Computed values

r2SCAN meta-GGA predicts that Pt7Ga [Fm-3m, cubic] has an energy cost of the most favourable interchange of two atoms of different species of 0.25 eV.
r2SCAN meta-GGA predicts that a neutral O-site vacancy (v_{O}) in La2MnVO6 [P21/c, monoclinic] has a change in total supercell magnetisation on introducing a vacancy of 2 μB.
r²SCAN+U predicts that a neutral O vacancy in MnZr(BO3)2 [R-3] (O-rich) has a formation energy E_f of 6.83 eV.
r2SCAN meta-GGA predicts that LaNd3Ga4O12 [Pm, monoclinic] has a volume per atom of 11.6 Å3/atom.
r2SCAN meta-GGA gives Co7Ni3 [Amm2, orthorhombic] a spin polarization of the current (negative for minority spin) of 77 %, a smallest principal value of the plasma frequency tensor of 6.20 eV, a ħω_p (largest principal component) of 6.23 eV, a resistivity scaling figure of merit ρ0 × λ of 8.9 10⁻¹⁶ Ω m², a resistivity–mean free path product along the most favorable axis of 7.8 10⁻¹⁶ Ω m² and a resistivity–mean free path product along the least favorable axis of 9.5 10⁻¹⁶ Ω m².
HSE06 hybrid DFT predicts that Hg7PtIn32Se24 [P1, triclinic] has a calculated E_gap of 0.00 eV.
HSE06 with spin-orbit coupling predicts that Pb2ZrTiO6 [I4mm] has a difference between the minimum direct gap and the fundamental gap (HSE06+SOC) of 0.47 eV.
HSE06+D3 gives HgSnS3 [P21/m, monoclinic] a calculated minimum direct band gap of 1.34 eV, a density of 6.07 g/cc and a decomposition energy (negative if stable) of 37 meV/atom.
r2SCAN meta-GGA gives the (010) surface of Bi7Ta3O18 [C2/m] a surface energy γ of 0.74 J m-2.
r²SCAN+rVV10 gives MgBe2Te3 [Cc, monoclinic] a shallow-donor binding energy in the hydrogenic effective-mass approximation of 81.5 meV, an effective donor Bohr radius aD of 10.7 Å and a static dielectric constant for point-charge screening of 8.2.
r2SCAN meta-GGA predicts that the (001) surface of Nb5S2 [I4/mmm] has an electron work function of 4.18 eV.
r2SCAN meta-GGA gives MnRuAs [P-62m, hexagonal] a bulk modulus of 172 GPa.
r2SCAN meta-GGA predicts that α-quartz SiO2 has a heat of formation of -3.02 eV per atom. Measurements on SiO2 (P3121) find a formation enthalpy of -910.9 kJ/mol (low quartz (α-quartz), 298 K).
HSE06, with the vacuum from r²SCAN+rVV10 predicts that the HoCuSeS (11-20) surface [P3m1, trigonal] (remark: 4f levels left out) has an ionization energy (HSE06) of 5.07 eV and an electron affinity (EA) from the HSE06 hybrid functional of 2.92 eV.
DFT-LDA predicts that Sc2AsS [R-3m, rhombohedral] has a net spin moment of 0.00 Bohr magnetons per atom.
r2SCAN meta-GGA predicts that LaZn2PN4 [I-42m, tetragonal] has a heat of formation of -0.87 eV per atom.
r2SCAN meta-GGA predicts that a dilute F solute in Hf2InN [P63/mmc] has an enthalpy of solution of F substituting for N of -1.68 eV, a N-site substitutional solution enthalpy of F at solute saturation of 3.34 eV and a change in supercell volume on replacing one nitrogen atom with fluorine of 4.5 Å^3.
r2SCAN meta-GGA predicts that Ti3InC4 [Pm-3m] has a shear modulus G of 143 GPa and an E-modulus of 354 GPa.
r2SCAN meta-GGA predicts that a dilute F solute in InHf3N2 [P63/mmc, hexagonal] has an enthalpy of solution of F substituting for N of -2.59 eV, a N-site substitutional solution enthalpy of F at solute saturation of 2.40 eV and a change in supercell volume on replacing one nitrogen atom with fluorine of 5.3 Å^3.
HSE06 hybrid DFT gives TlHP2O7 [P21/c, monoclinic] a calculated E_gap of 3.92 eV.
r2SCAN meta-GGA predicts that the Ti4C3 (311) surface [C2/m, monoclinic] has an electron work function of 3.49 eV.
r²SCAN+rVV10 gives Cu8Ge [Cmcm, orthorhombic] a shear modulus G of 54 GPa and an E-modulus of 145 GPa.
r2SCAN meta-GGA predicts that MgHfN2 [R-3m, rhombohedral] (remark: without LO-TO splitting) has a highest phonon wavenumber at q = 0 (without LO–TO splitting) of 661 1/cm.
DD-r²SCANH predicts that P4O7S [P-1, triclinic] has a bandgap difference (lowest direct − fundamental, DD-r2SCANH) of 0.17 eV.
r2SCAN meta-GGA predicts that LiNbO2 [P63/mmc, hexagonal] (remark: no self-trapped carrier was found) has a hole self-trapping energy of 0.00 eV.
r2SCAN meta-GGA gives Cd2Ga2O5 [R3m, rhombohedral] a density of 6.53 g/cc, a decomposition energy (negative if stable) of 175 meV/atom and a cohesive energy Ec of 3.97 eV per atom.
r2SCAN meta-GGA predicts that Fe3Pd4 [C2/m, monoclinic] has a net spin moment of 1.51 Bohr magnetons per atom.
r²SCAN (on a learned potential's structures, which DFT didn't relax again where its forces were small, with any size correction from that potential's own relaxations) gives calcite-type InBO3 an Em (Cu_i, lowest-barrier path) of 0.254 eV.
r2SCAN meta-GGA gives HgIn2GeN4 [I-42m, tetragonal] a bulk modulus of 147 GPa.
r2SCAN meta-GGA gives Hf8GeSi7 [P-1, triclinic] a bulk modulus of 156 GPa.
r2SCAN meta-GGA gives Er2PbC [P63/mmc] an elongation ratio of the Wulff shape of 1.45, a flatness of the equilibrium crystal shape of 1, a Wulff area fraction of the main facet family of 42 %, a Wulff-shape surface energy Σγ_hkl A_hkl/ΣA_hkl of 1.19 J m-2, a formation energy ΔEf for a 5 nm crystallite of -0.493 eV per atom and an equilibrium morphology sphericity of 0.92.
the study of a defect (r²SCAN+rVV10, against HSE06's band edges) gives Fe on Pt's site in α-PtO2 [P-3m1] a defect formation energy for a midgap Fermi level, minimized over the allowed atomic chemical potentials of 0.96 eV.